We ran PBEsol on AuCuO4Pb2 in P4/mmm (on the lattice of Ba2CuAuO4) and found that its DOS within ~0.2 eV of EF is 0.513 states/eV per atom.